DFT results

DFT (PBEsol) gives Si-vacancy-assisted migration of Si-site P in 4H-SiC (path: the lowest for long-range travel within one plane, charge +1) (remark: a change of spin could lower the barrier; a rival form or path lies close; not checked against measurements) a lowest principal value of the saddle's elastic dipole less the ground state's orientation average (positive if it expands the crystal) of -2.8 eV, a middle principal value of the saddle's elastic dipole less the ground state's orientation average (positive if it expands the crystal) of 15.9 eV and a highest principal value of the saddle's elastic dipole less the ground state's orientation average (positive if it expands the crystal) of 28.7 eV.

DFT (PBEsol) gives Ti migration by the interstitial mechanism in HfO2 [Pca21] (path: the lowest for long-range travel along one line, charge +4) (remark: not checked against measurements) a lowest principal value of the saddle's elastic dipole less the ground state's orientation average (positive if it expands the crystal) of -16.0 eV, a middle principal value of the saddle's elastic dipole less the ground state's orientation average (positive if it expands the crystal) of -5.3 eV and a highest principal value of the saddle's elastic dipole less the ground state's orientation average (positive if it expands the crystal) of 11.2 eV.